We ran r²SCAN on VFrTeO$_{6}$ (Imma) and found that its volume per atom is 14 Å³ per atom.